Calculated properties

Formula	Symmetry	Theory	Result
VTl3Cl7	Cm	HSE06	calculated lowest direct bandgap 1.33 eV
AuRb6H3Cl2	C2/m	HSE06	calculated lowest direct bandgap 3.52 eV; calculated energy gap including spin-orbit interaction 3.45 eV; calculated direct band gap with SOC 3.45 eV
Ba2SrRhO6	C2/m	r2SCAN	calculated lowest direct bandgap 0.68 eV
AuPS4	P-1	GW (G₀W₀@r2SCAN)	calculated lowest direct bandgap 2.80 eV; quasiparticle weight at the valence band maximum 0.74; Z(CBM) 0.76; calculated energy gap including spin-orbit interaction 2.37 eV; calculated direct band gap with SOC 2.82 eV
Na2CdSnSe4	I-4	HSE06	calculated lowest direct bandgap 2.25 eV; calculated energy gap including spin-orbit interaction 2.19 eV; calculated direct band gap with SOC 2.19 eV
AmCs6S4	P6_3mc	r2SCAN+rVV10	calculated lowest direct bandgap 0.14 eV; calculated energy gap including spin-orbit interaction 0.00 eV
Sr2SiSe4	Ama2	HSE06	calculated lowest direct bandgap 3.43 eV; calculated energy gap including spin-orbit interaction 3.40 eV
C10H10Cl2N2	C2/c	HSE06	calculated lowest direct bandgap 2.98 eV; calculated energy gap including spin-orbit interaction 2.95 eV
YScO2Te	P21/m	HSE06	calculated lowest direct bandgap 2.93 eV; calculated energy gap including spin-orbit interaction 1.94 eV; calculated direct band gap with SOC 2.83 eV
Al3Ca2O6F	P-1	HSE06	calculated lowest direct bandgap 6.32 eV; calculated energy gap including spin-orbit interaction 6.31 eV
ScFeF6	Fm-3m	HSE06	calculated lowest direct bandgap 5.71 eV
C24H26N4O4	P-1	HSE06	calculated lowest direct bandgap 3.34 eV; calculated energy gap including spin-orbit interaction 3.33 eV